formula  case  functional  result
ZrO$_2$, o-phase, Pbca, antipolar  lattice-matched to the polar phase's (011) plane under 0% biaxial strain, in its own preferred orientation by energy  r²SCAN+rVV10  Q$_{Bader}$(Zr), mean 2.69 e; Q$_{Bader}$(O), mean -1.35 e
polar orthorhombic (Pca21) ZrO$_2$ with La on 6.25% of the cation sites and compensating vacancies on 1.56% of the O sites  (001) layer biaxially strained by -3%, one Zr$_{30}$La$_2$O$_{63}$ quasirandom cell, no configurational averaging  r²SCAN+rVV10  Q$_{Bader}$(Zr), mean 2.67 e
tetragonal P42/nmc Hf$_{0.5}$Zr$_{0.5}$O$_2$ with Ce substituting 12.5% of the cations  polar-phase (001) in-plane lattice, ε$_∥$ = 0%, this phase in its lowest-energy epitaxial orientation, single quasirandom Hf$_{14}$Zr$_{14}$Ce$_4$O$_{64}$ supercell  r²SCAN+rVV10  Q$_{Bader}$(Zr), mean 2.69 e
oxygen-deficient ZrO$_2$ in the antipolar Pbca phase, with 3.12% of oxygen sites empty and no charge compensation  epitaxially matched to polar-phase (001) at +2% in-plane biaxial strain, oriented to minimize its own energy, Zr$_{32}$O$_{62}$ cell  r²SCAN+rVV10  Q$_{Bader}$(Zr), mean 2.61 e; Q$_{Bader}$(O), mean -1.35 e